We ran PBEsol on HSE06 bands+SOC on valence-band holes in ordered In0.25Al0.75P in P-43m and found that its total density-of-states effective mass at 300 K is 1.5 m0, its effective density of states (300 K) is 4.8 ×10¹⁹ per cm³, its S (model, 1e18 cm⁻³, 300 K) is 510 uV/K, its PF_max (model, 300 K) is 22 μW/(cm K²), its electronic part of the relative permittivity (ε_el) is 7.90 and its static dielectric constant is 10.2. When valence-band holes in zinc-blende MgTe is calculated with PBEsol on HSE06 bands+SOC, the total density-of-states effective mass at 300 K is 1.5 m0, the effective density of states (300 K) is 4.4 ×10¹⁹ per cm³, the S (model, 1e18 cm⁻³, 300 K) is 490 uV/K, the PF_max (model, 300 K) is 6.9 μW/(cm K²), the electronic part of the relative permittivity (ε_el) is 4.90 and the static dielectric constant is 7.3. When valence-band holes in hexagonal CdTe is calculated with PBEsol on HSE06 bands+SOC, the total density-of-states effective mass at 300 K is 0.57 m0, the effective density of states (300 K) is 1.1 ×10¹⁹ per cm³, the S (model, 1e18 cm⁻³, 300 K) is 440 uV/K, the PF_max (model, 300 K) is 12 μW/(cm K²), the electronic part of the relative permittivity (ε_el) is 7.30 and the static dielectric constant is 10.3. When CB electrons in spinel Mg2GeO4 is calculated with PBEsol on HSE06 bands, the total density-of-states effective mass at 300 K is 0.35 m0, the effective density of states (300 K) is 0.51 ×10¹⁹ per cm³, the S (model, 1e18 cm⁻³, 300 K) is -300 uV/K, the PF_max (model, 300 K) is 6.0 μW/(cm K²), the electronic part of the relative permittivity (ε_el) is 3.10 and the static dielectric constant is 8.2.